Calculated properties

| Crystal | Space group | System | Functional | Remark | Calculated bandgap energy [eV] | measured |
|---|---|---|---|---|---|---|
| trigonal tellurium | P3121, #152 | based on the r²SCAN-rVV10 crystal structure | HISS | - | 0.83 | band gap 0.33 eV (hexagonal) |
| half-Heusler ZrCoSb | F-43m, #216 | - | HSE06+D3 | - | 1.68 | - |
| rhombohedral cobalt titanate | R-3, #148 | geometry optimized at the r²SCAN+U level | B3LYP | - | 3.81 | band gap 2.28 eV |
| orthorhombic cesium dysprosium zinc telluride CsDyZnTe3 | Cmcm, #63 | based on the r²SCAN-rVV10 crystal structure | PBEsol with ACBN0's U's | 4f levels left out | 1.98 | band gap 2.12 eV (orthorhombic, approximate) |